With r2SCAN, we obtain for HfTi3O8 (space group P-1) an electronic permittivity of 6.22, an ionic permittivity of 22.5, a refractive index of 2.49, a birefringence of 0.147, a reflectance below the gap of 0.183 and an electronic polarisability of 18.6 Å³ per formula unit.
With r2SCAN and r2SCAN+rVV10, we obtain for Sr₃GaP₃ (space group Cmce) an electronic permittivity of 7.63, an ionic permittivity of 8.49, a refractive index of 2.76, a birefringence of 0.128, a reflectance below the gap of 0.219 and an electronic polarisability of 30.4 Å³ per formula unit.
Calculations on SrAg₂O₄ (space group I4₁/a) with r2SCAN yield an electronic permittivity of 7.00, an ionic permittivity of 3.72, a refractive index of 2.65, a birefringence of 0.563, a reflectance below the gap of 0.204 and an electronic polarisability of 15.3 Å³ per formula unit.
With r2SCAN+U and HSE06, we obtain for CaYMo₂O₈ (space group I4̄) an electronic permittivity of 4.27, an ionic permittivity of 10.7, a refractive index of 2.07, a birefringence of 0.011, a reflectance below the gap of 0.121 and an electronic polarisability of 18.9 Å³ per formula unit.